Computed values

harmonic transition-state theory on RPBE//rev-vdW-DF2 predicts that the reaction Si2H6* → 2 SiH3* on Si-terminated CoSi2(111) precovered with 1.8 PF3 per nm² (A = 1.12 nm²) has a log10(k_rev/s⁻¹) at 300 °C, per site at unit coverages of -7.2 and a log10 of the reactive sticking coefficient at 300 °C, neglecting site blocking by the layer of -16.3.

DD-r2SCAN gives a missing oxygen atom neighboring magnesium replacing hafnium in o-HfO2 (Pca21, no. 29) (ground-state structure at each charge state q) (remark: the supercell may bias an open shell's anisotropy; not checked against measurements) a dE_f/dε_∥ ((001) biaxial strain, tension positive, charge state -1, EF = E_VBM) of 34 meV/% and a ∂E_form/∂ε for [100] uniaxial loading with free lateral relaxation, tensile strain positive, charge -1, Fermi energy at the VBM of 42 meV/%.

HSE06 (relaxed in HSE06) predicts that interstitial H in amorphous In-Ga-Zn-O with an In:Ga:Zn atomic ratio of 1:1:2 (EF at CBM, ½H2 as reference state, 162-atom structure no. 6) (remark: a learned potential made the glass; not checked against measurements) has a min. E_f over sites (charge state +1) of -1.03 eV and a minimum E_form over sites (q = -1, non-hydride structures omitted at q = -1) of 0.47 eV.

rev-vdW-DF2 on r2SCAN+rVV10 geometries predicts that the reaction Si-CH3 + H2 → Si-H + CH4 of one molecule with one Si-CH3 bond in porous organosilicate glass (SiCOH) with two methyl groups to three Si (modelled as Si27C18O45H54) (lowest found in a search over such bonds) (remark: barely checked against measurements; the glass is a bond-switching model; probably about 0.2 eV too low, to judge by coupled cluster on molecules) has a reaction barrier measured from the free molecule and the empty glass of 2.87 eV.

DD-RSH-CAM gives As on O's site in rutile GeO2 (P42/mnm) (remark: a further charge may be stable; this method missed its lab check) an upper limit of the stable charge-state range of 5 e and a lower limit of the stable charge states of -1 e.

r²SCAN gives an O atom (bonded to 1 In, 1 Ga and 1 Zn; 2.69 Å from the defect) at an O vacancy (charge 0; the missing O was bonded to 2 In and 1 Ga; nearest metals Ga at 1.8 Å, In at 1.8 Å, In at 2.7 Å, Ga at 2.9 Å and Zn at 3.3 Å) in amorphous InGaZnO4 of low density (5.53 g/cm³) (remark: such values missed their lab check; a learned potential made the glass) a ¹⁷O C_Q of -2.61 MHz and an asymmetry ηQ of the quadrupole coupling tensor of 0.34.

CCSD(T)//PBE0-D3(BJ) predicts that the gas-phase reaction PH2(iBu) → PH3 + Me2C=CH2 (remark: not checked against measurements) has a ΔH‡_298K for a single step of 283.9 kJ/mol.

scalar-relativistic r2SCAN gives an isolated system of one neutral titanium atom and one neutral vanadium atom (lowest electronic state found, interaction energy divided by the bare nuclear Coulomb repulsion) (remark: not checked against measurements) a Coulomb screening factor for atoms 0.5 Å apart of 0.0664, a Coulomb screening factor for atoms 0.6 Å apart of 0.0437 and a Coulomb screening factor for atoms 0.7 Å apart of 0.0273.

r2SCAN ΔSCF predicts that a Ga atom (neighbours O at 1.84, 1.84 and 1.89 Å; H at 1.66 Å; nearest metal Ga at 3.12 Å; 1.66 Å from the defect) at an O vacancy holding one H (charge -1; as H on metal; the missing O was bonded to 1 In and 2 Ga; nearest metals Ga at 1.9 Å, Ga at 2.1 Å, In at 2.2 Å, In at 3.5 Å and Ga at 3.7 Å) in amorphous In-Ga-O with In:Ga = 1:1 (remark: not checked against measurements; a learned potential made the glass; metals trap two of the electrons, and in HSE06 such forms are almost never as stable as charge +1; without the cell's charged background, about 0.2 eV higher per unit of positive charge) has a ΔEB(Ga 2p) with respect to the pristine-film Ga average of 0.07 eV.

GGA-PBEsol predicts that H at the [1-210](10-12) STGB in hcp Ru (tilt axis [1-210], boundary plane (10-12)) (1 solute atom per 0.69 nm²) (remark: the same calculation in r2SCAN missed its lab check) has an energy change on moving the solute from an interstitial site in bulk Ru to the most stable segregation site of -0.11 eV.

PBE0-D3(BJ) predicts that the gas-phase reaction HfCp2Cl2 + H2O → HfCp2Cl(OH) + HCl has a transition-state imaginary wavenumber (magnitude) of 90 1/cm, an O-H distance of the breaking bond at the TS of 1.064 Å, a Hf-Cl distance of the breaking bond at the TS of 3.454 Å, a d(Cl-H) of the forming bond in the transition state of 1.734 Å and a d(Hf-O) of the forming bond in the transition state of 2.162 Å.

r2SCAN+rVV10 gives NF3 adsorbed on TiN(111), with a full layer of O in the places of the next N, and H on one O in three (coverage 1.08 per nm², intact) (remark: an idealized termination; at best metastable, as a reacted form is lower in r2SCAN+rVV10) an adsorbate charge state from Bader charge analysis (net charge, electron gain negative) of -0.01 e and a change in work function on adsorption (ΔΦ) of 0.12 eV.

r2SCAN on r2SCAN+rVV10 geometries gives the reaction Ti-O + H2O → Ti-OH + H-O of one molecule with one Ti-O bond in amorphous TiO2 (at the bond with the lowest transition state found) (remark: barely checked against measurements; a learned potential made the glass; probably about 0.2 eV too low, to judge by coupled cluster on molecules; the search is unsure in glasses with a metal; the attacked bond doesn't fully break) an activation barrier ΔE‡ referenced to the molecule's most stable precursor state at the bond of 0.58 eV.

harmonic transition-state theory on rev-vdW-DF2 predicts that the reaction Rh(acac)(cod)* → Rh(cyclo[CH2CH2CHCHCH2CHCHCH])(acac)* + H* on Rh(111) precovered with 1.3 acac per nm² (1.57 nm² cell, acac: acetylacetonate, cod: 1,5-cyclooctadiene) (remark: this method missed its lab check on clean surfaces' barriers; any barrier to entering the layer is left out; may be too fast, as any rise to the separated fragments isn't counted) has a log10 of the reactive sticking coefficient at 300 °C, neglecting site blocking by the layer of 0.0.

DFT-LDA gives polar orthorhombic ZrO2 (space group 29) with cation-site Y at 6.25% and compensating O vacancies on 1.56% of the O sublattice ((001) epitaxial film, +1% biaxial strain, alloy modeled by one Zr30Y2O63 SQS) (remark: not checked against measurements) a calculated energy band gap (counting any defect levels) of 3.30 eV.

r2SCAN+rVV10 gives freestanding 1T-HfSe2 monolayer with one F adatom (remark: depends on the cell's size; not checked against measurements) an E_f(q = 0), F2 gas reference of -2.21 eV.

ωB97M-V/C-PCM//B3LYP-D4 gives aqueous-phase scission of the silicon–tin bond in SiH3-SnH3 (a molecular model for SiGeSn) by the F⁻ ion (extra explicit waters: 3, etchant: 1 M, mechanism: associative) (remark: this method missed its lab check) an activation free energy at 25 °C (largest rise from the reactants or any earlier minimum) of 49.3 kJ/mol and a log10 of the Eyring rate constant per bond (s⁻¹) at 25 °C and 1 M etchant of 4.2.

transition-state theory on r2SCAN+rVV10 predicts that the reaction Si-C + HF → Si-F + H-C of one molecule with one Si-C bond in amorphous organosilica (SiCOH) with a quarter of its siloxane linkages replaced by Si-CH2-Si (represented by Si32C16O48H32) (one representative site, d(Si–C) = 1.85 Å, attacked Si bound to 2 O + 2 C, leaving C to 2 H + 2 Si, ∠Si–C–X = 105°, 109°, 118°) (remark: not checked against measurements; the glass is a bond-switching model; no tunnelling or back reaction) has a log₁₀(k0/s⁻¹) at 25 °C, with the zero-point term absorbed into the prefactor k0 of 14.0, a lg k at 400 °C (rate constant k in s⁻¹, reactant molecule already beside the bond) of -2.4, a reaction rate per bond at 400 °C in equilibrium with a gas reservoir at 1 bar (log10 of the value in s⁻¹) of -5.3, a log₁₀(k0/s⁻¹) at 400 °C, with the zero-point term absorbed into the prefactor k0 of 13.0, a lg k at 900 °C (rate constant k in s⁻¹, reactant molecule already beside the bond) of 3.9 and a reaction rate per bond at 900 °C in equilibrium with a gas reservoir at 1 bar (log10 of the value in s⁻¹) of -0.5.

r2SCAN+rVV10 predicts that one W atom on free-standing monolayer 1H-MoS2 with one S vacancy in the top face, under 2% biaxial tensile strain (adsorption from the upper side, relaxed) has an atoms-in-molecules (AIM) charge on W of 0.59 e, a Hirshfeld spin moment of W of 0.00 Bohr magnetons, a net spin moment of 0 Bohr magnetons, a r_min(W–Mo) of 2.44 Å and a r_min(W–S) of 2.49 Å.

ωB97M-V//ωB97X-D3(BJ) predicts that the gas-phase ion-pair formation e⁻ + Ta(vinyl)F4 → Ta(vinyl)F3⁺ + F⁻ + e⁻ (remark: not checked against measurements) has a minimum energy thermochemically required for the reaction at 0 K of 9.65 eV.

rev-vdW-DF2 gives C2H6 on the mixed aluminum/nickel-terminated NiAl (110) surface a vibrational zero-point energy change accompanying adsorption of 0.01 eV, a sum of net atomic Bader charges over the adsorbate of -0.05 e, a change in work function due to adsorption of one adsorbate per 0.94 nm² of -0.08 eV and a highest harmonic wavenumber of the adsorbate of 3004 1/cm.

ωB97M-V//ωB97X-D3(BJ) predicts that gaseous NbCl (name: niobium monochloride) has an energy of the relaxed cation relative to the cation at the neutral geometry of -0.11 eV.

B2GP-PLYP-D3(BJ)//ωB97X-D3(BJ) gives gaseous Mo(NtBu)F⁻ (triplet, anion of: (tert-butylimido)fluoromolybdenum) (remark: the singlet is spin-contaminated, so the true gap is probably about twice this; spin-contaminated) an electronic energy difference (singlet minus triplet) of 0.27 eV.

a collision-limit estimate on ωB97M-V//PBE0-D3(BJ) gives the gas-phase reaction TaCl5(CO) → TaCl5 + CO (remark: not checked against measurements; at the collision or kT/h limit) a maximum possible log10 k∞ at 200 °C, k∞ in s⁻¹ of 13.0.

GGA-PBEsol predicts that N at the coincidence interface of Ru(0001) with Ta-terminated WC-type TaN(0001) (one solute atom per 1.01 nm², matched at 16:13 surface cells, rotated by 13.9°, TaN strained by 2.2% and 2.2%) (remark: the same calculation in r2SCAN missed its lab check; an idealized interface, with no sites tried inside the TaN; the conductor would break within itself first) has a Rice-Wang change in work of separation per solute atom, solute on the TaN fracture surface (negative if embrittling) of -1.53 eV.

rev-vdW-DF2//r2SCAN+rVV10 gives the reaction Al(Me2amd)* + H(Me2amd)(g) → Al(Me2amd)2* + H* (on O) (Me2amd = N,N'-dimethylacetamidinate) at a top Al atom (originally bonded to 3 O) on bare (0001) surface of α-Al2O3 (cell area 1.37 nm²) (remark: not checked against measurements; a state may be metastable) an energy change on ligand uptake of -2.62 eV.

rev-vdW-DF2 predicts that *SiHCl3 → *SiHCl2 + *Cl over Cu(111) (remark: this method missed its lab check) has a barrier height from the adsorbed reactant to the transition state of 0.71 eV and an apparent activation barrier, referenced to the gas-phase reactant of 0.34 eV.

r2SCAN ΔSCF gives interstitial oxygen neighboring interstitial oxygen in beta-Ga2O3 (C2/m, no. 12) (charge +2, on the O site with 3 Ga at 1.84 to 1.94 Å, atom: O with 2 O at 1.42 to 1.44 Å and 1 Ga at 2.15 Å, part of the defect) (remark: such values missed their lab check; less sure, as charge may have moved towards the hole) an O 1s core-level shift with respect to the site-averaged pristine bulk value of 5.56 eV and a core-hole screening component of the O 1s XPS chemical shift with respect to the mean over oxygen sites in the defect-free crystal of -0.47 eV.

LC-ωPBE-D3(BJ)/SMD//B3LYP-D4 gives Ge-O bond cleavage in Ge(OH)3-OH by H3PO4 in aqueous solution (extra explicit waters: 3, etchant: 1 M, mechanism: associative) (remark: this method missed its lab check; the change with temperature is unreliable) a log10 of the Eyring rate constant per bond (s⁻¹) at 80 °C and 1 M etchant of 5.2 and a log10 of the Eyring rate constant per bond (s⁻¹) at 160 °C and 1 M etchant of 4.6.

r2SCAN+rVV10 predicts that the reaction N-H* + MoCl5 → N-MoCl4* + HCl at a full inhibitor layer of hexafluoroacetylacetone (enol) (bound by Hhfac + NH2* → C5HO2F6* + NH3; 1.7 per nm²) on amorphous Si3N4 surface with 4.3 NH2 nm⁻² and 4.3 NH nm⁻² (supercell area of 1.16 nm²) (remark: one patch of a glass that a learned potential made; the slab has a lower form) has a Bader charge of the reacting H atom at the transition state of 0.45 e, a Bader charge of the reacting Mo atom at the transition state of 2.10 e and a Bader charge of the reacting Cl atom at the transition state of -0.59 e.

RPBE predicts that Ta (Im-3m, no. 229) (strained along the (100) plane normal, no lateral cell relaxation) (remark: the structure may change to another form before the highest stress; past the first instability in r2SCAN) has a true stress at 33% elongation of 30.6 GPa, a true stress at 36% elongation of 30.7 GPa, a true stress at 39% elongation of 31.1 GPa, a true stress at 42% elongation of 31.5 GPa, a true stress at 45% elongation of 31.9 GPa and a true stress at 48% elongation of 32.2 GPa.

r2SCAN+rVV10 gives adsorbed H2O2 on unpassivated Si(100) with a p(2×2) buckled-dimer reconstruction (coverage 0.85 per nm², reacted: split into 2 × OH (on Si), 1 O-O bond opened) (remark: this method missed its lab check; other products may be lower) an energy change on reactive adsorption of the gas-phase molecule (negative if exothermic) of -6.98 eV.